Computed values

CoSmY [Immm, #71], +0.5% biaxial strain in the (100) plane by PBEsol (remark: doubtful) -> longest Y–X distance (X = first-shell neighbor) 2.754 Å, strain perpendicular to the (100) plane -0.309 %